Compound & Symmetry & Case & Theory & Shortest P–C separation, defect charge +3 [Å] & Shortest P–C separation, defect charge +1 [Å] & Shortest P–C separation, defect charge -1 [Å] \\
\hline
4H-SiC & P63mc & interstitial P & DD-RSH-CAM & 1.80 & 1.78 & 1.75 \\